At the r²SCAN+rVV10 level, ordered TlSe0.5S0.5 (space group Fmmm) shows a bulk modulus of 32 GPa.